Computed values

Formula & Space group & System & Functional & Remark & Result \\
\hline
GeS2 & I-42d & Ge on S's site & HSE06 & - & transition level above valence band (+2/0) 1.24 eV; transition level below conduction band (+2/0) 2.46 eV; transition level above valence band (0/-2) 2.55 eV; transition level below conduction band (0/-2) 1.15 eV \\
Sr₂VO(PO₄)₂(101̄) & Cc, No. 9 & 2 O termination above 2 O and Sr₂VOP₂, from the bulk band edges & HSE06 & - & ionization energy 6.8 eV \\
Te2SO7 & Pmn21 & interstitial O & HSE06 & - & transition level above valence band (+1/0) 1.32 eV; transition level below conduction band (+1/0) 3.64 eV; transition level above valence band (0/-2) 2.06 eV; transition level below conduction band (0/-2) 2.90 eV \\
ZnInAlTe₄ & I4̄, No. 82 & chemically disordered alloy & r²SCAN+rVV10 & - & volume 32 Å³/atom \\
ZnSn(As₀.₈₉₆P₀.₁₀₄)₂ & I4̄2d, No. 122 & chemically disordered alloy & HSE06 & - & computed band gap 0.9 eV \\
SrZrN2 & R-3m & - & r²SCAN & - & energy above hull 0.0 meV/atom; cohesive energy 5.83 eV/atom; density 5.89 g/cm³ \\
In₂AlP₃(116) & I4̄m2, No. 119 & In₂AlP₃ termination above In₂AlP₃ & r²SCAN & - & outer atoms move out from slab middle (In) -0.39 Å; outer atoms move out from slab middle (Al) -0.52 Å \\
Sc6AsO12 & R-3 & (21-31) surface, ending in O over O and 2 O & r²SCAN & - & surface energy 0.8 J/m2 \\
GeSiS₃ & P2₁/c, No. 14 & As on the Ge site & r²SCAN+rVV10 with HSE06 band edges & - & unpaired electrons (charge +1) 0.00; unpaired electrons (charge 0) 1; unpaired electrons (charge -1) 0.00 \\
Ba5Se4S & Immm & (001) surface, ending in half a plane of BaSe over BaSe, BaSe and BaS, from the bulk band edges & r²SCAN+rVV10 & - & ionization energy 4.7 eV \\
Cd₃TeSe₂(010) & Fdd2, No. 43 & Se termination above Cd₂Te & r²SCAN+rVV10 & - & outer atoms move out from slab middle (Se) 0.14 Å \\
CsDyCdTe₃(011) & Cmcm, No. 63 & Cd termination above Te, from the bulk band edges & HSE06 & 4f levels left out & ionization energy 5.0 eV \\